First-principles data

| formula | space group | case | experimental value | theory | result |
|---|---|---|---|---|---|
| AgCu2S2 | P-421m | - | - | r2SCAN | E_f -0.19 eV atom⁻¹ |
| ZrBeB | P63/mmc | - | - | r2SCAN | ω_log 36.2 meV; clean-limit London penetration depth (r2SCAN) 42 nm; ξ_clean (r²SCAN) 480 nm; relative width of the superconducting gap distribution on the Fermi surface (r2SCAN functional) 43 %; λ⟨ω²⟩ (r2SCAN) 944 meV² |
| KVMoO6 | Cc | - | - | r2SCAN | E_f -2.33 eV atom⁻¹ |
| Ca7Mg5Te4O24 | R3 | - | - | an optimally tuned hybrid with spin-orbit coupling | computed electronic band gap 5.81 eV |
| ZnGa2GeO6 | R3 | - | - | r2SCAN | E_f -1.90 eV atom⁻¹ |
| monoclinic GaAlO3 | C2/m | - | - | r²SCAN with independent particles and HSE06's gap, at 589 nm | n(589 nm) 1.79 |
| cotunnite (PbCl2) | Pnma | no spin | PbCl2 (Pnma): formation enthalpy = -359.4 kJ/mol, or -1.242 eV/atom (298 K) | r2SCAN | E_f -1.40 eV atom⁻¹ |
| CaHg2B6O12 | C2 | - | - | HSE06 | computed electronic band gap 5.02 eV |
| Ba3Sn2S | Cmmm | - | - | r2SCAN | density 4.93 g/cc; cohesive energy per atom 3.90 eV atom⁻¹; density of states at the Fermi energy 0.469 per eV per atom |
| AcAlO3 | Pm-3m | - | - | r2SCAN | density 8.70 g/cc; ΔE vs. competing phases -112 meV/atom; cohesive energy per atom 6.72 eV atom⁻¹ |
| La2YAl2 | P4/mbm | - | - | r2SCAN | atomic volume 30.4 Å3/atom |
| HgIn4P4S | R3m | - | - | r²SCAN+rVV10 | atomic volume 25.5 Å3/atom |